Computed values

an extra Na atom in hydrogenated amorphous carbon (a-C:H) with 36% H, charge 0, mean over cells' lowest sites by r2SCAN (remark: the glass is a bond-switching model; charge or spin leaves the guest in some cells) -> Bader charge of Na 0.88 e, total magnetization 1 μB
bare wurtzite ZnO(10-10), ordered monolayer of the thiol C12H26S (R-SH → RS* + H*, R = dodecyl, H* on a surface anion), 2.98 molecules per nm², 1 per cell by rev-vdW-DF2 -> gauche defect count of the molecular tails 0 per cell, mean count of surface attachment bonds 2 per molecule, average adsorbate–substrate bond length d(S–Zn) 2.41 angstrom
V_O near the interfaces of a HfO2/SiO2 bilayer on Si(001), 0.8 Å into the amorphous SiO2 from interface 3, the second interface of SiO2 with HfO2, total charge +1, reaction: H in the O vacancy → the vacancy + H on a nearby anion by r²SCAN + harmonic transition-state theory (remark: one path at one site in one model; only H's modes are counted; no tunnelling; not checked against measurements) -> H/D KIE for the forward step at 125 °C 2.4, H/D KIE for the forward step at 400 °C 1.8
bare (0001) face of ruthenium, reaction Ru(EtCp)(dmpd) → C14H19Ru* + H* (by C-H scission; Ru(EtCp)(dmpd) = (2,4-dimethylpentadienyl)(ethylcyclopentadienyl)ruthenium) at a full inhibitor layer of (dimethylamino)trimethylsilane (bound by SiMe3(NMe2) → SiC5H14N* + ½ H2; 1.9 per nm²), 1.57 nm² cell by r²SCAN+rVV10 (remark: not checked against measurements; the inhibitors move aside, over an unknown barrier) -> ETS relative to the separated reactants 0.40 eV, activation barrier relative to the adsorbed state 1.10 eV, shift of the transition-state energy by the inhibitor, inhibited less uninhibited surface, each at its best site 2.05 eV, reaction energy with the products still adsorbed, referenced to the separated reactants -1.01 eV
gas-phase dissociative electron attachment e⁻ + PEt3 → PEt2⁻ + C2H5 by ωB97M-V//ωB97X-D3(BJ) (remark: not checked against measurements) -> thermodynamic energy threshold E_thr at 0 K 2.26 eV
a-Ta2O5 with a surface OH coverage of 4.7 per nm², reaction O-H* + MoF6 → O-MoF5* + HF, 1.27 nm² cell by HSE06-D3(BJ)//r²SCAN+rVV10 (remark: r2SCAN+rVV10 missed its lab check on barriers; a lower path may exist; a proton moves first, over the path's highest saddle; one patch of a glass that a learned potential made; the slab has a lower form) -> transition-state energy of a proton's move on adsorption (relative to the separated reactants) -0.75 eV
amorphous oxide with a metal composition of In:Ga:Zn = 1:1:2, O atom (neighbours Zn at 1.98 Å (which has 4 O), Zn at 2.01 Å (4 O), Zn at 2.12 Å (4 O), In at 2.25 Å (5 O); 2.31 Å from the defect) at interstitial H (charge 0; as H on metal; nearest metals Zn at 1.8 Å, Zn at 2.4 Å, Zn at 2.4 Å, Zn at 2.7 Å and Zn at 3.1 Å) by LAK on r²SCAN geometries (remark: a learned potential made the glass; this form is never the stable one in HSE06) -> ¹⁷O isotropic hyperfine coupling constant -53.0 MHz, ¹⁷O HFC tensor principal value of least magnitude -29.0 MHz, ¹⁷O hyperfine principal value (intermediate in magnitude) -29.0 MHz, principal value of A(¹⁷O) with the largest magnitude -102 MHz
Si46N32C26H28 model of a-SiCN:H at 21 at% H, one HF molecule, at one cell's lowest site, centred 2.01 Å from the nearest atom of the undisturbed glass, closest contact H to N 1.62 Å, at rest by r²SCAN+rVV10 (remark: the glass is a bond-switching model; for the intact gas, which may also react with the glass) -> rigid-host harmonic ω_max of the guest 2580 cm-1, 2nd highest harmonic frequency of the guest (host atoms fixed) 1020 cm-1, 3rd largest harmonic wavenumber of the guest species with the host immobilized 980 cm-1, harmonic wavenumber ν̃ of the 4th highest guest mode in a rigid glass matrix 230 cm-1, harmonic wavenumber ν̃ of the 5th highest guest mode in a rigid glass matrix 180 cm-1, harmonic wavenumber ν̃ of the 6th highest guest mode in a rigid glass matrix 120 cm-1
gaseous MoCl2(CO), name: carbonyldichloromolybdenum by CCSD(T)//ωB97X-D3(BJ) (remark: not checked against measurements) -> vertical detachment energy of the anion 2.86 eV
gaseous ReOCl⁺, quartet, cation of: chlorooxorhenium by ωB97X-D3(BJ) -> zero-point vibrational energy 0.110 eV
O adatom on a bare NiO(100) slab, coverage 0.73 per nm² by HSE06-D3//r²SCAN+rVV10 (remark: not checked against measurements; no Hubbard U) -> energy of adsorption, negative when adsorption is favorable -1.19 eV, E(adsorbate/surface) − E(surface) − ½E(O2) 1.52 eV
O in place of one Si atom 4.5 Å below the Si-terminated IrSi(011) surface, axes b < a < c by rev-vdW-DF2 -> O z-coordinate relative to the top atoms of the clean slab (positive towards vacuum) -4.48 angstrom, O off-centering distance 0.64 angstrom, nearest O–Ir separation 2.04 angstrom, Bader charge on O -0.80 e, maximum host-atom displacement 0.23 angstrom
gas-phase reaction TaCl4(OCH2CF3)⁻ → TaCl3(OCH2CF3) + Cl⁻ by ωB97M-V//ωB97X-D3(BJ) (remark: not checked against measurements) -> dissociation energy at 0 K 2.73 eV
clean m-ZrO2(-111) surface with an adsorbed Cu_2 cluster, lowest form found, unreacted with the surface by rev-vdW-DF2 (remark: the same calculation in r2SCAN+rVV10 missed its lab check) -> energy per atom to break the cluster up completely into isolated adatoms on the surface 0.91 eV, ΔE for detaching one adatom to infinite separation on the surface 1.82 eV, E/atom above the bulk metal 1.45 eV, binding energy per atom relative to free atoms (positive = bound) 2.15 eV
CH3O(ads) on NbSi2(10-12) with Si termination by rev-vdW-DF2 (remark: this method missed its lab check) -> ΔE_form with CH4, H2O and H2 gases as the energy reference -0.29 eV
symmetric Σ19 [-111] tilt boundary on (532) planes in CsCl-type RuAl by PBEsol (remark: not checked against measurements; may depend on the cell's size) -> separation energy 4.24 J/m^2
isolated neutral Al–Zr atom pair, lowest electronic state found, relative to the separate atoms by scalar-relativistic LDA (remark: not checked against measurements) -> pair interaction energy at an interatomic distance of 0.2 Å 9705.5 eV, pair interaction energy at an interatomic distance of 0.25 Å 5980.5 eV, pair interaction energy at an interatomic distance of 0.3 Å 3891.6 eV, pair interaction energy at an interatomic distance of 0.35 Å 2668.7 eV, pair interaction energy at an interatomic distance of 0.4 Å 1914.8 eV, pair interaction energy at an interatomic distance of 0.45 Å 1413.3 eV
GaN(10-10), with one F on each top Ga and one H on each top N, band of the antisymmetric Ga-N stretch of NH bonded to three Ga (mixed with the skeletal bend at NH bonded to three Ga; skeletal bend at Ga bonded to F and three N; 11 modes per cell), 1.0 nm² cell by PBEsol (remark: not checked against measurements; less sure, as it couples to atoms that were held; rough, from few k-points) -> infrared intensity per cell, sum of the two in-plane polarizations 1100 km/mol
gaseous GaH3(AsH3) by PBE0-D3(BJ) -> electric dipole moment 3.24 D, E_HOMO -7.99 eV, computed energy difference between the LUMO and the HOMO 7.12 eV, zero-point energy (ZPE) 115.8 kJ mol⁻¹, S⦵(298 K) 322 J/(mol K), harmonic ν̃ of the most intense IR band 1949 cm-1
amorphous oxide with a metal composition of In:Ga:Zn = 1:3:2, O atom (bonded to 2 In, 1 Ga and 1 Zn; 3.29 Å from the defect) at an O vacancy holding one H (charge -1; as H on metal; the missing O was bonded to 2 In, 1 Ga and 1 Zn; nearest metals Ga at 1.8 Å, In at 1.9 Å, Zn at 2.6 Å, In at 3.0 Å and Ga at 3.6 Å) by r2SCAN (remark: not checked against measurements; a learned potential made the glass; it may ionize in a larger cell; metals trap two of the electrons, and in HSE06 such forms are almost never as stable as charge +1; without the cell's charged background, about 0.2 eV higher per unit of positive charge; with the core hole its sign may differ) -> initial-state O 1s core-level binding energy shift relative to the O average in the defect-free film 0.09 eV, initial-state O 1s core-level binding energy shift relative to the same atom in the defect-free structure -0.17 eV
Ni(CO) adsorbed on the Al/Ni termination of NiAl(110) by RPBE//rev-vdW-DF2 (remark: the same calculation in rev-vdW-DF2 missed its lab check) -> formation energy relative to Ni(s), CH4(g), H2O(g) and H2(g) 2.11 eV
net reaction Ni(CH2CHCH2)2(g) + Si2H6(g) = NiSi2(s) + 2CH3CHCH2(g) + 2H2(g) by rev-vdW-DF2 (remark: this method missed its lab check, putting depositions too far uphill) -> ΔE_rxn (electronic) -3.20 eV, Gibbs free energy of reaction at 200 °C and 1 bar partial pressure of each gas -4.26 eV, Gibbs free energy of reaction at 300 °C and 1 bar partial pressure of each gas -4.50 eV, Gibbs free energy of reaction at 400 °C and 1 bar partial pressure of each gas -4.73 eV
amorphous SiO_x network with stoichiometry x = 1.75 (represented by Si40O70), one H2O molecule, at one cell's lowest site, centred 2.71 Å from the nearest atom of the undisturbed glass, closest contact H to O 1.90 Å by r²SCAN+rVV10 (remark: not checked against measurements; the glass is a bond-switching model) -> E(host + dissolved gas) − E(host) − E(free gas) -0.64 eV, ZPE correction to the solution energy 0.10 eV
reaction Ni(Me-amd)* → Ni* + Me-amd* on Ni-terminated δ-Ni2Si(100) (axes b < a < c), Me-amd: N,N'-dimethylacetamidinate by rev-vdW-DF2 (remark: this method puts whole depositions too far uphill) -> ΔE_rxn (species adsorbed separately) 0.11 eV